Calculated properties

At the LAK on r2SCAN geometries level, an O atom (bonded to 1 In, 2 Ga and 1 Zn; 3.00 Å from the defect) at interstitial H (charge -1; as H on metal; nearest metals Ga at 1.6 Å, Zn at 3.0 Å, In at 3.0 Å, Zn at 3.1 Å and Ga at 3.2 Å) in amorphous InGaZnO<sub>4</sub> generated with a cooling rate of 270 K/ps (remark: such values missed their lab check; a learned potential made the glass; usually not the lowest form at this charge; includes a lasting rearrangement of the glass) shows an oxygen-17 quadrupolar coupling C_Q of -2.38 MHz.